formula & symmetry & system & method & result & experiment \\
\hline
Cu$_{2}$Pt$_{2}$Si$_{4}$Sr & #105 & NSP calculation & DFT-r2SCAN & calculated density 8.08 g/cc; crystal binding energy relative to isolated atoms 4.80 eV/atom; density of states at the Fermi level 0.32 per eV per atom & - \\
F$_{6}$KMoZn & #129 & - & DFT-r2SCAN & calculated density 3.83 g/cc; energy relative to the most stable decomposition products 50 meV per atom; crystal binding energy relative to isolated atoms 4.15 eV/atom & - \\
NbOs$_{2}$Zr & #225 & - & DFT-r2SCAN & calculated density 14.04 g/cc; energy relative to the most stable decomposition products 72 meV per atom; crystal binding energy relative to isolated atoms 7.46 eV/atom; density of states at the Fermi level 0.74 per eV per atom & - \\
As$_{2}$FeMn & #11 & NSP calculation & DFT-r2SCAN & calculated density 8.27 g/cc; crystal binding energy relative to isolated atoms 3.34 eV/atom; density of states at the Fermi level 1.182 per eV per atom & - \\
CsAuF4 & P4/mbm & - & DFT-r2SCAN & calculated density 5.22 g/cc; energy relative to the most stable decomposition products 13 meV per atom; crystal binding energy relative to isolated atoms 3.22 eV/atom & - \\
HgB2O3F2 & C2 & - & r²SCAN+rVV10 & calculated density 6.03 g/cc; energy relative to the most stable decomposition products -37 meV per atom; crystal binding energy relative to isolated atoms 5.24 eV/atom & - \\
BaCuN & #139 & - & DFT-r2SCAN & calculated density 5.79 g/cc; energy relative to the most stable decomposition products 14 meV per atom; crystal binding energy relative to isolated atoms 4.05 eV/atom; density of states at the Fermi level 0.19 per eV per atom & - \\
(Cl3)(AsF6) & P2/c & - & r²SCAN+D4 & calculated density 2.90 g/cc; energy relative to the most stable decomposition products 15 meV per atom & - \\
F$_{5}$NiTl$_{3}$ & #123 & - & r²SCAN+U & calculated density 8.05 g/cc; energy relative to the most stable decomposition products 21 meV per atom & - \\
RbNaV2O6 & P-1 & - & DFT-r2SCAN & calculated density 3.14 g/cc; energy relative to the most stable decomposition products 22 meV per atom; crystal binding energy relative to isolated atoms 5.32 eV/atom & - \\
CaFSbZn & #129 & - & DFT-r2SCAN & calculated density 5.14 g/cc; energy relative to the most stable decomposition products 45 meV per atom; crystal binding energy relative to isolated atoms 3.63 eV/atom & - \\
Cr3BC & Cmcm & - & DFT-r2SCAN & calculated density 6.38 g/cc; energy relative to the most stable decomposition products 54 meV per atom; crystal binding energy relative to isolated atoms 4.97 eV/atom; density of states at the Fermi level 0.50 per eV per atom & - \\
K2TcBr6 & Fm-3m & - & r²SCAN+rVV10 & calculated density 4.00 g/cc; energy relative to the most stable decomposition products 6 meV per atom; crystal binding energy relative to isolated atoms 3.20 eV/atom & - \\
BrI$_{4}$Ta & #2 & - & r²SCAN+rVV10 & calculated density 5.63 g/cc; crystal binding energy relative to isolated atoms 3.23 eV/atom & - \\
orthorhombic BiF$_{3}$ & - & - & r²SCAN+rVV10 & calculated density 8.35 g/cc; energy relative to the most stable decomposition products -333 meV per atom; crystal binding energy relative to isolated atoms 3.97 eV/atom & BiF3 (phase not stated): density = 8.3 g/cm³, cohesive energy = 3.47 eV per atom (heats of formation) \\
rhombohedral KTiF3 & No. 166 & - & r²SCAN+U & calculated density 3.19 g/cc; energy relative to the most stable decomposition products 41 meV per atom & - \\
OTi$_{2}$ & #141 & - & DFT-r2SCAN & calculated density 5.05 g/cc; crystal binding energy relative to isolated atoms 5.96 eV/atom; density of states at the Fermi level 0.53 per eV per atom & OTi2 (hexagonal, P-3m1): density = 5 g/cm³ (X-ray density) \\
Au$_{3}$CrPd & #63 & - & DFT-r2SCAN & calculated density 15.18 g/cc; energy relative to the most stable decomposition products 8 meV per atom; crystal binding energy relative to isolated atoms 3.69 eV/atom; density of states at the Fermi level 0.44 per eV per atom & - \\
AgK$_{2}$S$_{4}$V & #70 & NSP calculation & r²SCAN+rVV10 & calculated density 2.99 g/cc; crystal binding energy relative to isolated atoms 3.89 eV/atom & - \\
ScTi2Rh4Sb & P4/mmm & - & DFT-r2SCAN & calculated density 8.93 g/cc; crystal binding energy relative to isolated atoms 5.50 eV/atom; density of states at the Fermi level 0.586 per eV per atom & - \\
trigonal Br$_{9}$Cs$_{3}$Sb$_{2}$ & - & - & DFT-r2SCAN & calculated density 4.18 g/cc; crystal binding energy relative to isolated atoms 2.72 eV/atom & - \\
CsFeMo2O8 & C2/m & - & r²SCAN+U & calculated density 3.72 g/cc; energy relative to the most stable decomposition products -13 meV per atom & - \\
Mg(OH)2 & Cmc21 & - & r²SCAN+rVV10 & calculated density 2.53 g/cc; energy relative to the most stable decomposition products 37 meV per atom; crystal binding energy relative to isolated atoms 4.31 eV/atom & Mg(OH)2 (P-3m1): cohesive energy = 2005.9 kJ/mol (298 K); Mg(OH)2 (brucite, P-3m1): density = 2.39 g/cm³ (given as specific gravity) \\
Ca$_{2}$Si$_{3}$Zn & #191 & - & DFT-r2SCAN & calculated density 3.07 g/cc; crystal binding energy relative to isolated atoms 3.77 eV/atom; density of states at the Fermi level 0.30 per eV per atom & - \\
Mn$_{2}$N$_{6}$Th$_{3}$ & #139 & - & DFT-r2SCAN & calculated density 9.56 g/cc; crystal binding energy relative to isolated atoms 6.18 eV/atom & - \\
Zr2Fe3Co & R-3m & - & DFT-r2SCAN & calculated density 7.66 g/cc; energy relative to the most stable decomposition products 24 meV per atom; crystal binding energy relative to isolated atoms 5.22 eV/atom; density of states at the Fermi level 0.70 per eV per atom & - \\
B$_{4}$Lu & #127 & - & DFT-r2SCAN & calculated density 7.43 g/cc; energy relative to the most stable decomposition products -94 meV per atom; crystal binding energy relative to isolated atoms 6.42 eV/atom; density of states at the Fermi level 0.09 per eV per atom & density = 7.37 g/cm³ (X-ray lattice parameters) \\
CuO$_{6}$P$_{2}$ & #15 & - & DFT-r2SCAN & calculated density 3.26 g/cc; crystal binding energy relative to isolated atoms 5.03 eV/atom & - \\
As$_{2}$Y$_{3}$ & #127 & - & DFT-PBE & calculated density 5.72 g/cc; crystal binding energy relative to isolated atoms 4.92 eV/atom; density of states at the Fermi level 1.03 per eV per atom & - \\
MgPdTe & F-43m & - & DFT-r2SCAN & calculated density 6.67 g/cc; crystal binding energy relative to isolated atoms 3.44 eV/atom; density of states at the Fermi level 0.03 per eV per atom & - \\
chalcopyrite CuFeS$_{2}$ & - & - & DFT-r2SCAN & calculated density 4.23 g/cc; energy relative to the most stable decomposition products -82 meV per atom; crystal binding energy relative to isolated atoms 4.16 eV/atom & density = 4.2 g/cm³ \\
orthorhombic Na2CoO3 & No. 36 & - & DFT-r2SCAN & calculated density 3.03 g/cc; crystal binding energy relative to isolated atoms 4.02 eV/atom & - \\